tetragonal InVHf2 (#123) | TASK | calculated bandgap 0.00 eV
triclinic C11H24Cl6Ga2Te2 (#2) | HSE06+D3 | calculated bandgap 5.07 eV
tetragonal PdTa4 (#87), under 5 GPa pressure | BEEF-vdW | calculated bandgap 0.00 eV
Sr5Bi2OS (P4/mmm) | DFT-LDA (remark: doubtful: the result may owe much to the strain of another method's geometry) | calculated bandgap 0.66 eV
rhombohedral ZrPbO3 (#148), uniaxially strained by +1.5% along [0001] | r2SCAN meta-GGA | calculated bandgap 3.31 eV
Na3Ba3As2Bi (P-62m) | HSE06 hybrid DFT | calculated bandgap 1.28 eV
monoclinic C2H4N2S2 (#14) | evGW@r²SCAN | calculated bandgap 4.62 eV
cubic In2Ca6O (#225), (110) biaxial strain, ε_∥ = +2%, ε_⊥ = 0 | PBEsol+D3(BJ) | calculated bandgap 0.00 eV